Calculated properties

Calculations on a Si atom (in I3Si; bonded to 3 I, and to O of the surface) of reacted SiI4 (split into I3Si (on O) and I (on Hf)) on amorphous HfO2 with 6.7 OH per nm² (coverage 0.84 per nm²) with r2SCAN+rVV10 (remark: one small patch, and a learned potential made the glass; other products may be lower) yield a length of the shortest silicon–iodine bond of 2.45 Å, a maximum Si–I bond length of 2.48 Å, a Si–O bond length to the surface of 1.61 Å and a vertical distance above the highest heavy atom of the adsorbate-free surface of 0.2 Å.